Formula  Space group  Method  Bulk modulus K [GPa]
H₆LuRh  R3̄m, rhombohedral  PET-OMat-S (machine-learned potential)  75
Ge₄IrNi  P4/mmm, tetragonal  MACE-MPA-0 (machine-learned potential)  125
Rb2YScSe3S  Pm  SevenNet-0 (machine-learned potential)  38
CdCu₂GeS₂Se₂  Fmm2, orthorhombic  PBEsol  73
CrNW  P4/nmm, tetragonal  PBEsol  347
sodium hexafluoroplatinate  Fm3̄m, cubic  vdW-DF2  40
AlTaTiW  Pmmm, orthorhombic  PBEsol  187
Mn₄NbTi  F4̄3m, cubic  PBEsol  217
IrPtSi  F4̄3m, cubic  r²SCAN  260
GeRu₄Si₃Sr₂  Amm2, orthorhombic  PET-OMat-S (machine-learned potential)  72
AuBiOTe  P4/nmm, tetragonal  MACE-MPA-0 (machine-learned potential)  69
CaPt₃Sc₂  P4/mmm, tetragonal  HSE06  101